tetragonal NbIr (P4/mmm, no. 123) by r²SCAN-L → average DOS within approximately ±0.4 eV of the Fermi level 0.857 states/eV per atom
PtIrGeSi3 (Cm) by r²SCAN+rVV10 → average DOS within approximately ±0.4 eV of the Fermi level 0.205 states/eV per atom
monoclinic HfNbNiGe$_{2}$ (C2/m, no. 12), W substituting for Hf (W$_{Hf}$), 1 in 6 by r²SCAN+SOC (remark: doubtful: the average over energy may be far from the value at the Fermi level itself, and can even change the other way) → average DOS within approximately ±0.4 eV of the Fermi level 0.460 states/eV per atom
cubic Cu$_{3}$Zn (Pm$\bar{3}$m, no. 221), Au substituting for Cu (Au$_{Cu}$), 1 in 24 by r2SCAN → average DOS within approximately ±0.4 eV of the Fermi level 0.271 states/eV per atom
triclinic Zr$_{2}$TaMoC$_{4}$ (P1, no. 1), Nb substituting for Ta (Nb$_{Ta}$), 1 in 4 by BLYP (remark: doubtful: the cells may differ in a second way, such as a distortion that only some of them made, so their differences needn't come from the stated change) → average DOS within approximately ±0.4 eV of the Fermi level 0.349 states/eV per atom
hexagonal YRh$_{3}$B$_{2}$ (P6/mmm, no. 191), Cl substituting for B (Cl$_{B}$), 1 in 12 by r²SCAN-L → average DOS within approximately ±0.4 eV of the Fermi level 0.377 states/eV per atom
tetragonal Nb$_{4}$BSi (P4/mcc, no. 124) by HISS → average DOS within approximately ±0.4 eV of the Fermi level 0.333 states/eV per atom
monoclinic BaCaAg$_{2}$Zn$_{2}$ (C2/m, no. 12) by HSE06 → average DOS within approximately ±0.4 eV of the Fermi level 0.544 states/eV per atom
A15 V$_{3}$Ge, Re substituting for Ge (Re$_{Ge}$), 1 in 8 by HISS → average DOS within approximately ±0.4 eV of the Fermi level 0.690 states/eV per atom
tetragonal LaMnRuP$_{2}$ (I$\bar{4}$m2, no. 119), neutral vacant La site (Va$_{La}$), 25-atom cell by TM → average DOS within approximately ±0.4 eV of the Fermi level 0.776 states/eV per atom
Ti2InS (R3m), O substituting for S, 1 in 7 by HSEsol → average DOS within approximately ±0.4 eV of the Fermi level 0.472 states/eV per atom
blue gold (AuIn$_{2}$), Lu substituting for In (Lu$_{In}$), 1 in 16 by HSE06 → average DOS within approximately ±0.4 eV of the Fermi level 0.292 states/eV per atom